First-principles data

- Sr4Br3ClI4 (P1): rVV10 VRH shear modulus G 6.08 GPa, modulus of elasticity (Hill average) 15.99 GPa, highest phonon frequency at q = 0 for the cell used in the calculation 172.0 cm^-1, ν (Hill average) 0.315, mh* (harmonic average over directions) 0.916 mₑ
- Na2SnZrSeS3 (#6): SevenNet-l3i5 (machine-learned potential) VRH shear modulus G 16.29 GPa, modulus of elasticity (Hill average) 41.63 GPa, highest phonon frequency at q = 0 for the cell used in the calculation 261.9 cm^-1, enthalpy of mixing ΔH_mix from the P2/m end members Na2SnZrSe4 and Na2SnZrS4 0.611 meV atom⁻¹, ν (Hill average) 0.278, polycrystalline P-wave velocity 3.753 km s⁻¹
- SrCdO2 (#166): PET-OMat-S (machine-learned potential) VRH shear modulus G 34.71 GPa, modulus of elasticity (Hill average) 93.69 GPa, elastic stiffness coefficient c11 167.9 GPa, elastic stiffness coefficient c12 90.29 GPa, elastic stiffness coefficient c13 64.31 GPa, elastic stiffness coefficient c33 163.1 GPa
- GaAlB3N5 (#160): PET-MAD-S 1.6 (machine-learned potential) VRH shear modulus G 171.1 GPa, modulus of elasticity (Hill average) 425.9 GPa, elastic stiffness coefficient c11 498.5 GPa, elastic stiffness coefficient c12 176.8 GPa, elastic stiffness coefficient c13 99.18 GPa, elastic stiffness coefficient c33 776.1 GPa